DFT results

monoclinic AgAu<sub>3</sub> [C2/m], neutral point defect O<sub>i</sub>, 36-atom cell, Au-rich by PBEsol → ΔE<sub>f</sub> 1.59 eV
Ta3Nb3C4N2 [C2] by PET-OMat-S (machine-learned potential) → V/N 12.1 A^3/atom
orthorhombic CrOCl [Pmmn] by PBE → calculated VBM–CBM gap 0.84 eV [experimental value: band gap 3.2 eV]
orthorhombic TiHfSi<sub>4</sub> [Amm2] by WC (remark: doubtful: it includes the strain energy of another functional's geometry) → E<sub>form</sub> -0.63 eV/atom
InGaS2 [R3m], sheet, 2 layers by HSE06 (remark: doubtful) → conduction band minimum below the vacuum level 3.87 eV
triclinic VTiP<sub>4</sub>O<sub>14</sub> [P1] by PBE+U → largest local magnetic moment (spin contribution) 1.012 Bohr magnetons
cubic Sn<sub>4</sub>As<sub>3</sub>P [Pm-3m] by SevenNet-0 (machine-learned potential) → bulk modulus K 46 GPa
tetragonal InScN<sub>2</sub> [P4/mmm] by MACE-MPA-0 (machine-learned potential) → bulk modulus K 181 GPa
MoSe2, V substituting for Mo in a sheet, 25% V by PBEsol → work function Φ 5.42 eV
PtPdNi2Si2 [P3m1], (11-20) surface, 3.9 Å film by r2SCAN (remark: doubtful: it includes the strain energy of another functional's geometry) → surface energy γ 1.49 J/m²
Sr3Ti2SnO9 [P4/mmm], F substituting for O (site 1 of 4), 1 in 18 by PBE → a-axis length 3.993 Å, c 12.19 Å, ⟨d⟩ from the doped site to its 2 NNs 2.204 Å, volume change per atom 1.376 %
orthorhombic FeNaF<sub>3</sub> [Cmcm] by HSE06 (remark: doubtful) → calculated widest gap in the density of states around E<sub>F</sub> 3.404 eV